Computed values

Crystal, Symmetry, Case, Method, Remark, Total magnetic moment per atom [μ_B/atom], observed
UPd2Sn3, P6/mmm, -, DFT (r2SCAN), not the ground state, 0.53, -
Ti2Ir2Co2ZnGa, P-4m2, -, DFT (r2SCAN), -, 0.15, -
VCo, Pm-3m, "+3% strain along [111], no Poisson relaxation", DFT-PBEsol, -, 0.93, -
NpBr3, P63/m, +1.6% biaxial strain in the (0001) plane, r²SCAN-L, -, 1.00, -
Eu2Zn7Al, P-4m2, +1% uniaxial strain along [110], DFT (r2SCAN), -, 1.41, -
PdNi6, C2/m, -, SOGGA, -, 0.59, -
Co2NiCu3Sn2, Pm, +1% uniaxial strain parallel to [001], DFT-PBEsol, -, 0.24, -
Mn4PdFe, Amm2, -, TASK, -, 2.89, -
Si3Cr2C2N3, R3m, at 16 GPa, DFT-PBEsol, -, 0.04, -
Ru3Co2, I4/mmm, +2.4% uniaxial strain parallel to [001], DFT-PBEsol, doubtful, 0.46, -
FeCo6Pd, Pmm2, -, hybrid DFT (HSE06), -, 1.89, -
Mn3Sn, P63/mmc, at a pressure of 2 GPa, DFT (LDA), -, 1.07, -
CrMn2Pt, Fm-3m, -, hybrid DFT (HSE06), "doubtful: the cells may be in different spin or electronic states, so their differences needn't come from the stated change", 3.22, -
Mn2CoSn3, Cmmm, -, DFT-PBEsol, -, 0.81, -
TiTa2MoO6, R3, -, DFT-PBEsol, -, 0.18, -
Y3Co7Ni2, R-3m, -, BEEF-vdW, -, 0.64, -
In2MnZnF6, Fm-3m, -1% uniaxial strain parallel to [110], HSEsol, -, 0.50, -
FeNi3, P4/mmm, using the FePt3 cell parameters, rVV10, -, 0.16, "unstrained FeNi3 (Cu3Au type, Pm-3m): saturation moment per atom 1.2 μB (ordered, approximate)"
ferric iodide (FeI3), R-3, -, r²SCAN+SOC, -, 1.24, -
ordered MnSe0.5S0.25Te0.25, I-42m, -, DFT-PBEsol, not the ground state, 2.41, -
Si2HfVN4, R3m, -, DFT-PBEsol, -, 0.09, -
Hf3Co4Al, R-3m, -, rev-vdW-DF2, -, 0.35, -
MgV2S4, Fd-3m, spins parallel, SCAN+rVV10, -, 0.57, -
ScIrCo2, P4/mmm, on the lattice of ScIrRh2, hybrid DFT (HSE06), -, 0.90, -